Calculated properties

transition-state theory with Eckart tunneling on r2SCAN-D4//ωB97X-D3(BJ) (ωB97X-V for some structures) predicts that the gas-phase reaction MoOF4 + Si(OH)3(Si(OH)3) → MoO(Si(OH)3)F3 + SiF(OH)3 (second reactant: a molecular model of an oxygen vacancy, which is an Si-Si bond; surface modeled: silica) (remark: not checked against measurements; another of the model's groups binds in the highest saddle, which may lie too low) has a log10 k_HPL at 100 °C (k in cm³/molecule/s) of -24.2, a log10 k_HPL at 200 °C (k in cm³/molecule/s) of -22.6, a log10 k_HPL at 300 °C (k in cm³/molecule/s) of -21.4 and a log10 k_HPL at 400 °C (k in cm³/molecule/s) of -20.6.
transition-state theory with Eckart tunneling on PBE0-D3(BJ)//ωB97X-D3(BJ) gives the vapor-phase conversion of TiCl₄ to Ti(N(CH₃)₂)Cl₃ by protonolysis with HN(CH₃)₂ (byproduct HCl) (remark: the same calculation in ωB97M-V missed its lab check on rates) a log10 k_HPL at 100 °C (k in cm³/molecule/s) of -19.3, a log10 k_HPL at 200 °C (k in cm³/molecule/s) of -18.2, a log10 k_HPL at 300 °C (k in cm³/molecule/s) of -17.4 and a log10 k_HPL at 400 °C (k in cm³/molecule/s) of -16.9.
transition-state theory with Eckart tunneling on ωB97M-V//ωB97X-D3(BJ) predicts that the gas-phase protolysis Pt(CH3)3Cp + HCOOH → Pt(HCOO)(CH3)2Cp + CH4 (remark: this method missed its lab check on rates) has a log10 k_HPL at 100 °C (k in cm³/molecule/s) of -33.3, a log10 k_HPL at 200 °C (k in cm³/molecule/s) of -29.7, a log10 k_HPL at 300 °C (k in cm³/molecule/s) of -27.2 and a log10 k_HPL at 400 °C (k in cm³/molecule/s) of -25.4.
transition-state theory with Eckart tunneling on r2SCAN-D4//ωB97X-D3(BJ) predicts that the gas-phase addition Mo((CH3)3CN)2(N(CH3)2)2 + H2 → MoH((CH3)3CNH)((CH3)3CN)(N(CH3)2)2 (remark: not checked against measurements; may be far slower at low pressure) has a log10 k_HPL at 100 °C (k in cm³/molecule/s) of -33.4, a log10 k_HPL at 200 °C (k in cm³/molecule/s) of -29.3, a log10 k_HPL at 300 °C (k in cm³/molecule/s) of -26.5 and a log10 k_HPL at 400 °C (k in cm³/molecule/s) of -24.5.
transition-state theory with Eckart tunneling on ωB97M-V//ωB97X-D3(BJ) predicts that the gas-phase oxidative addition Ir(MeCp) + H2O → IrH(MeCp)(OH) (remark: this method missed its lab check on rates; needs a change of spin, so may be far slower; overstated, as the saddle lies below the reactants; may be far slower at low pressure; strong spin-orbit coupling is left out) has a common logarithm of the limiting high-pressure second-order rate constant in cm³/(molecule·s) at 100 °C via the singlet pathway of -9.3, a common logarithm of the limiting high-pressure second-order rate constant in cm³/(molecule·s) at 200 °C via the singlet pathway of -9.4, a common logarithm of the limiting high-pressure second-order rate constant in cm³/(molecule·s) at 300 °C via the singlet pathway of -9.9 and a common logarithm of the limiting high-pressure second-order rate constant in cm³/(molecule·s) at 400 °C via the singlet pathway of -10.4.
transition-state theory with Eckart tunneling on ωB97M-V//ωB97X-D3(BJ) gives SiH₂Cl₂ + (CH₃)₂NNH₂ → SiHCl₂NHN(CH₃)₂ + H₂ (gas-phase protonolysis) (remark: this method missed its lab check on rates) a log10 k_HPL at 100 °C (k in cm³/molecule/s) of -34.1, a log10 k_HPL at 200 °C (k in cm³/molecule/s) of -30.3, a log10 k_HPL at 300 °C (k in cm³/molecule/s) of -27.8 and a log10 k_HPL at 400 °C (k in cm³/molecule/s) of -25.9.
transition-state theory with Eckart tunneling on r2SCAN-D4//ωB97X-D3(BJ) predicts that the metathesis reaction SnCl₄ + BH₃ → SnHCl₃ + BH₂Cl in the gas phase (remark: not checked against measurements; overstated, as the saddle lies below the reactants) has a log10 k_HPL at 100 °C (k in cm³/molecule/s) of -11.7, a log10 k_HPL at 200 °C (k in cm³/molecule/s) of -11.9, a log10 k_HPL at 300 °C (k in cm³/molecule/s) of -12.0 and a log10 k_HPL at 400 °C (k in cm³/molecule/s) of -12.0.
transition-state theory with Eckart tunneling on r2SCAN-D4//ωB97X-D3(BJ) gives the gas-phase oxidative addition Pt(CH3)2(cod) + H2O → PtH(CH3)2(cod)(OH) (cod: 1,5-cyclooctadiene) (remark: the same calculation in ωB97M-V missed its lab check on rates; may be far slower at low pressure) a log10 k_HPL at 100 °C (k in cm³/molecule/s) of -37.9, a log10 k_HPL at 200 °C (k in cm³/molecule/s) of -32.7, a log10 k_HPL at 300 °C (k in cm³/molecule/s) of -29.3 and a log10 k_HPL at 400 °C (k in cm³/molecule/s) of -26.9.
transition-state theory with Eckart tunneling on PBE0-D3(BJ)//ωB97X-D3(BJ) gives the gas-phase oxidative addition RhCl(CO)2 + HI → RhHClI(CO)2 (remark: the same calculation in ωB97M-V missed its lab check on rates; in ωB97M-V at 300 °C it's limited by collisions, so only an upper bound; overstated, as the saddle lies below the reactants; may be far slower at low pressure) a log10 k_HPL at 100 °C (k in cm³/molecule/s) of -9.6, a log10 k_HPL at 200 °C (k in cm³/molecule/s) of -9.6, a log10 k_HPL at 300 °C (k in cm³/molecule/s) of -9.5 and a log10 k_HPL at 400 °C (k in cm³/molecule/s) of -9.6.
transition-state theory with Eckart tunneling on PW6B95-D3(BJ)//ωB97X-D3(BJ) predicts that the gas-phase oxidative addition Mo(CH2CHCH2)Cp(CO) + SiH2Cl2 → Mo(CH2CHCH2)(SiH2Cl)CpCl(CO) (remark: the same calculation in ωB97M-V missed its lab check on rates; part of the path wasn't followed, so the barrier may be higher; overstated, as the saddle lies below the reactants; may be far slower at low pressure) has a log10 k_HPL at 100 °C (k in cm³/molecule/s) of -11.8, a log10 k_HPL at 200 °C (k in cm³/molecule/s) of -12.7, a log10 k_HPL at 300 °C (k in cm³/molecule/s) of -13.3 and a log10 k_HPL at 400 °C (k in cm³/molecule/s) of -13.7.
transition-state theory with Eckart tunneling on r2SCAN-D4//ωB97X-D3(BJ) (ωB97X-V for some structures) predicts that the oxidative addition reaction Mo(CO)₅ + SiH₂Cl₂ → MoH(SiHCl₂)(CO)₅ in the gas phase (remark: the same calculation in ωB97M-V missed its lab check on rates; in ωB97M-V at 300 °C it's limited by collisions, so only an upper bound; overstated, as the saddle lies below the reactants; may be far slower at low pressure; another path may be far faster) has a log10 k_HPL at 100 °C (k in cm³/molecule/s) of -9.6, a log10 k_HPL at 200 °C (k in cm³/molecule/s) of -9.6, a log10 k_HPL at 300 °C (k in cm³/molecule/s) of -9.8 and a log10 k_HPL at 400 °C (k in cm³/molecule/s) of -10.3.
transition-state theory with Eckart tunneling on ωB97M-V//ωB97X-D3(BJ) predicts that the gas-phase ligand exchange Ta(CH3)3Cl2 + Si2H6 → TaH(CH3)3Cl + SiH3SiH2Cl (remark: not checked against measurements) has a log10 k_HPL at 100 °C (k in cm³/molecule/s) of -30.3, a log10 k_HPL at 200 °C (k in cm³/molecule/s) of -27.0, a log10 k_HPL at 300 °C (k in cm³/molecule/s) of -24.7 and a log10 k_HPL at 400 °C (k in cm³/molecule/s) of -23.2.
transition-state theory with Eckart tunneling on r2SCAN-D4//ωB97X-D3(BJ) gives the gas-phase reaction RuCp2 + SiH(OSiH3)3 → RuHCp + Si(OSiH3)3(cyclo[CHCHCHCHCH]) (second reactant: a molecular model of a hydride; surface modeled: silica) (remark: not checked against measurements; in ωB97M-V at 300 °C it's limited by the products' separation, so only an upper bound) a log10 k_HPL at 100 °C (k in cm³/molecule/s) of -53.4, a log10 k_HPL at 200 °C (k in cm³/molecule/s) of -43.6, a log10 k_HPL at 300 °C (k in cm³/molecule/s) of -37.2 and a log10 k_HPL at 400 °C (k in cm³/molecule/s) of -32.7.
transition-state theory with Eckart tunneling on CCSD(T)//ωB97X-D3(BJ) gives the metathesis reaction AlH(CH₃)₂ + SiH₂I₂ → AlH(CH₃)I + SiH₂ICH₃ in the gas phase (remark: not checked against measurements; its basis overbinds saddles with such heavy atoms, so the barrier is probably too low) a log10 k_HPL at 100 °C (k in cm³/molecule/s) of -27.1, a log10 k_HPL at 200 °C (k in cm³/molecule/s) of -24.6, a log10 k_HPL at 300 °C (k in cm³/molecule/s) of -22.9 and a log10 k_HPL at 400 °C (k in cm³/molecule/s) of -21.7.
transition-state theory with Eckart tunneling on CCSD(T)//ωB97X-D3(BJ) gives the gas-phase abstraction AlCl3 + H → AlCl2 + HCl (remark: this method's rates of abstraction were about tenfold off measurements) a log10 k_HPL at 100 °C (k in cm³/molecule/s) of -19.3, a log10 k_HPL at 200 °C (k in cm³/molecule/s) of -17.4, a log10 k_HPL at 300 °C (k in cm³/molecule/s) of -16.1 and a log10 k_HPL at 400 °C (k in cm³/molecule/s) of -15.2.
transition-state theory with Eckart tunneling on PW6B95-D3(BJ)//ωB97X-D3(BJ) gives the gas-phase abstraction Ru(chd)(CO)3 + NH2 → Ru(cyclo[CH2CHCHCHCHCH])(CO)3 + NH3 (chd: 1,3-cyclohexadiene) (remark: not checked against measurements) a log10 k_HPL at 100 °C (k in cm³/molecule/s) of -13.8, a log10 k_HPL at 200 °C (k in cm³/molecule/s) of -13.7, a log10 k_HPL at 300 °C (k in cm³/molecule/s) of -13.5 and a log10 k_HPL at 400 °C (k in cm³/molecule/s) of -13.4.
transition-state theory with Eckart tunneling on PBE0-D3(BJ)//ωB97X-D3(BJ) gives the metathesis reaction SiCl₄ + SiH₂I₂ → SiCl₃I + SiH₂ClI in the gas phase (remark: not checked against measurements) a log10 k_HPL at 100 °C (k in cm³/molecule/s) of -38.3, a log10 k_HPL at 200 °C (k in cm³/molecule/s) of -33.4, a log10 k_HPL at 300 °C (k in cm³/molecule/s) of -30.1 and a log10 k_HPL at 400 °C (k in cm³/molecule/s) of -27.8.
transition-state theory with Eckart tunneling on PBE0-D3(BJ)//ωB97X-D3(BJ) gives the oxidative addition reaction RuCl₄ + H₂ → RuH₂Cl₄ in the gas phase (remark: the same calculation in ωB97M-V missed its lab check on rates; a ground state's spin is unsure; spin-contaminated; part of the path wasn't followed, so the barrier may be higher; a far lower saddle may exist; may be far slower at low pressure) a log10 k_HPL at 100 °C (k in cm³/molecule/s) of -24.8, a log10 k_HPL at 200 °C (k in cm³/molecule/s) of -21.9, a log10 k_HPL at 300 °C (k in cm³/molecule/s) of -20.0 and a log10 k_HPL at 400 °C (k in cm³/molecule/s) of -18.7.
transition-state theory with Eckart tunneling on PBE0-D3(BJ)//ωB97X-D3(BJ) predicts that the homogeneous gas-phase silylation step RhCl(PF₃)₂ + SiH₄ → Rh(SiH₃)(PF₃)₂ + HCl (remark: not checked against measurements) has a log10 k_HPL at 100 °C (k in cm³/molecule/s) of -14.0, a log10 k_HPL at 200 °C (k in cm³/molecule/s) of -13.2, a log10 k_HPL at 300 °C (k in cm³/molecule/s) of -13.0 and a log10 k_HPL at 400 °C (k in cm³/molecule/s) of -12.9.
transition-state theory with Eckart tunneling on ωB97M-V//ωB97X-D3(BJ) predicts that the gas-phase abstraction Pt(CH3)3Cp + H → Pt(CH2)(CH3)2Cp + H2 (remark: not checked against measurements) has a log10 k_HPL at 100 °C (k in cm³/molecule/s) of -15.2, a log10 k_HPL at 200 °C (k in cm³/molecule/s) of -14.4, a log10 k_HPL at 300 °C (k in cm³/molecule/s) of -13.9 and a log10 k_HPL at 400 °C (k in cm³/molecule/s) of -13.5.
transition-state theory with Eckart tunneling on PBE0-D3(BJ)//ωB97X-D3(BJ) gives the formation of MoO₂Br and SiBrCl₃ from MoO₂Br₂ and SiCl₃ via gas-phase abstraction (remark: not checked against measurements; overstated, as the saddle lies below the reactants) a log10 k_HPL at 100 °C (k in cm³/molecule/s) of -13.6, a log10 k_HPL at 200 °C (k in cm³/molecule/s) of -14.0, a log10 k_HPL at 300 °C (k in cm³/molecule/s) of -14.2 and a log10 k_HPL at 400 °C (k in cm³/molecule/s) of -14.3.
transition-state theory with Eckart tunneling on r2SCAN-D4//ωB97X-D3(BJ) gives SiHCl₃ + CH₃OH → SiCl₃OCH₃ + H₂ (gas-phase protonolysis) (remark: the same calculation in ωB97M-V missed its lab check on rates) a log10 k_HPL at 100 °C (k in cm³/molecule/s) of -28.2, a log10 k_HPL at 200 °C (k in cm³/molecule/s) of -25.4, a log10 k_HPL at 300 °C (k in cm³/molecule/s) of -23.5 and a log10 k_HPL at 400 °C (k in cm³/molecule/s) of -22.1.
transition-state theory with Eckart tunneling on PBE0-D3(BJ)//ωB97X-D3(BJ) (ωB97X-V for some structures) gives the oxidative addition reaction Ru(C₆H₆) + CH₃OH → RuH(C₆H₆)(CH₃O) in the gas phase (remark: the same calculation in ωB97M-V missed its lab check on rates; needs a change of spin, so may be far slower; may be far slower at low pressure) a common logarithm of the limiting high-pressure second-order rate constant in cm³/(molecule·s) at 100 °C via the singlet pathway of -15.1, a common logarithm of the limiting high-pressure second-order rate constant in cm³/(molecule·s) at 200 °C via the singlet pathway of -15.0, a common logarithm of the limiting high-pressure second-order rate constant in cm³/(molecule·s) at 300 °C via the singlet pathway of -14.9 and a common logarithm of the limiting high-pressure second-order rate constant in cm³/(molecule·s) at 400 °C via the singlet pathway of -14.9.
transition-state theory with Eckart tunneling on PBE0-D3(BJ)//ωB97X-D3(BJ) predicts that the gas-phase reaction Ru(dmbd)(CO)2 + SiH3NHSiH3 → RuH(N(SiH3)2)(dmbd)(CO)2 (second reactant: a molecular model of an imide bridge; surface modeled: silicon nitride; dmbd: 2,3-dimethylbutadiene) (remark: not checked against measurements) has a log10 k_HPL at 100 °C (k in cm³/molecule/s) of -24.9, a log10 k_HPL at 200 °C (k in cm³/molecule/s) of -23.2, a log10 k_HPL at 300 °C (k in cm³/molecule/s) of -22.0 and a log10 k_HPL at 400 °C (k in cm³/molecule/s) of -21.1.
transition-state theory with Eckart tunneling on PW6B95-D3(BJ)//ωB97X-D3(BJ) predicts that the gas-phase silylation SiH3I + SiH4 → Si2H6 + HI (remark: not checked against measurements) has a log10 k_HPL at 100 °C (k in cm³/molecule/s) of -41.0, a log10 k_HPL at 200 °C (k in cm³/molecule/s) of -34.8, a log10 k_HPL at 300 °C (k in cm³/molecule/s) of -30.8 and a log10 k_HPL at 400 °C (k in cm³/molecule/s) of -27.9.
transition-state theory with Eckart tunneling on CCSD(T)//ωB97X-D3(BJ) gives MoO₂Br₂ + HCl → MoO₂BrCl + HBr (gas-phase protonolysis) (remark: the same calculation in ωB97M-V missed its lab check on rates; its basis overbinds saddles with such heavy atoms, so the barrier is probably too low) a log10 k_HPL at 100 °C (k in cm³/molecule/s) of -21.4, a log10 k_HPL at 200 °C (k in cm³/molecule/s) of -19.7, a log10 k_HPL at 300 °C (k in cm³/molecule/s) of -18.5 and a log10 k_HPL at 400 °C (k in cm³/molecule/s) of -17.7.
transition-state theory with Eckart tunneling on r2SCAN-D4//ωB97X-D3(BJ) predicts that the addition reaction WO₂Cl₂ + SiH₄ → W(SiH₃O)(OH)Cl₂ in the gas phase (remark: not checked against measurements; needs a change of spin, so may be far slower; may be far slower at low pressure; a path in another spin may be far faster; strong spin-orbit coupling is left out) has a common logarithm of the limiting high-pressure second-order rate constant in cm³/(molecule·s) at 100 °C via the singlet pathway of -39.9, a common logarithm of the limiting high-pressure second-order rate constant in cm³/(molecule·s) at 200 °C via the singlet pathway of -34.4, a common logarithm of the limiting high-pressure second-order rate constant in cm³/(molecule·s) at 300 °C via the singlet pathway of -30.8 and a common logarithm of the limiting high-pressure second-order rate constant in cm³/(molecule·s) at 400 °C via the singlet pathway of -28.1.
transition-state theory with Eckart tunneling on PBE0-D3(BJ)//ωB97X-D3(BJ) predicts that the metathesis reaction TaF₅ + SiH₂I₂ → TaF₄I + SiH₂FI in the gas phase (remark: not checked against measurements) has a log10 k_HPL at 100 °C (k in cm³/molecule/s) of -21.6, a log10 k_HPL at 200 °C (k in cm³/molecule/s) of -20.2, a log10 k_HPL at 300 °C (k in cm³/molecule/s) of -19.2 and a log10 k_HPL at 400 °C (k in cm³/molecule/s) of -18.5.
transition-state theory with Eckart tunneling on PW6B95-D3(BJ)//ωB97X-D3(BJ) gives NbCl₅ + HI → NbCl₄I + HCl (gas-phase protonolysis) (remark: the same calculation in ωB97M-V missed its lab check on rates) a log10 k_HPL at 100 °C (k in cm³/molecule/s) of -16.6, a log10 k_HPL at 200 °C (k in cm³/molecule/s) of -15.9, a log10 k_HPL at 300 °C (k in cm³/molecule/s) of -15.3 and a log10 k_HPL at 400 °C (k in cm³/molecule/s) of -14.9.
transition-state theory with Eckart tunneling on PW6B95-D3(BJ)//ωB97X-D3(BJ) predicts that the gas-phase protolysis Rh(C2H4)2Cp + HCOOH → Rh(C2H4)2(HCOO) + CpH (remark: the same calculation in ωB97M-V missed its lab check on rates; part of the path wasn't followed, so the barrier may be higher) has a log10 k_HPL at 100 °C (k in cm³/molecule/s) of -30.5, a log10 k_HPL at 200 °C (k in cm³/molecule/s) of -27.4, a log10 k_HPL at 300 °C (k in cm³/molecule/s) of -25.3 and a log10 k_HPL at 400 °C (k in cm³/molecule/s) of -23.8.
transition-state theory with Eckart tunneling on ωB97M-V//ωB97X-D3(BJ) gives the gas-phase reaction CH3CH2OH + cyclo[CH2SiH2CH2SiH2] → CH3CH2OSiH2CH2SiH2CH3 (second reactant: a molecular model of a carbosilane ring of two Si; surface modeled: a low-k organosilicate) (remark: not checked against measurements) a log10 k_HPL at 100 °C (k in cm³/molecule/s) of -29.7, a log10 k_HPL at 200 °C (k in cm³/molecule/s) of -26.5, a log10 k_HPL at 300 °C (k in cm³/molecule/s) of -24.4 and a log10 k_HPL at 400 °C (k in cm³/molecule/s) of -22.9.
transition-state theory with Eckart tunneling on PW6B95-D3(BJ)//ωB97X-D3(BJ) gives the metathesis reaction NbF₅ + BCl₃ → NbClF₄ + BCl₂F in the gas phase (remark: not checked against measurements; overstated, as the saddle lies below the reactants) a log10 k_HPL at 100 °C (k in cm³/molecule/s) of -14.9, a log10 k_HPL at 200 °C (k in cm³/molecule/s) of -14.8, a log10 k_HPL at 300 °C (k in cm³/molecule/s) of -14.7 and a log10 k_HPL at 400 °C (k in cm³/molecule/s) of -14.6.